With r²SCAN+rVV10, we obtain for Al$_{0.72}$Ti$_{0.15}$Te$_{0.13}$O$_{1.64}$ glass (remark: a learned potential made the glass) a κ$_{min}$ (Cahill-Pohl, 300 K) of 1.2 W/(m·K), a Cahill minimum lattice thermal conductivity κ$_{min}$ at high temperature of 1.5 W/(m·K), a longitudinal sound velocity of 6.70 km s⁻¹ and a transverse sound velocity v$_{t}$ of 3.66 km s⁻¹.